Simulation summary

CaInGe (P6$_{3}$/mmc), titanium-for-calcium substitution (Ti$_\text{Ca}$) (next to 6 Ge), sublattice concentration 1/12 by r²SCAN → lattice constant a 4.408 Å, lattice constant c 17.88 Å, mean distance from the doped site to its 6 nearest neighbours 2.854 Å, change in volume per atom -0.976 %
Cs$_{2}$KMoBr$_{4}$Cl$_{2}$ (I4/mmm) by PBEsol → volume 34.0 Å³ per atom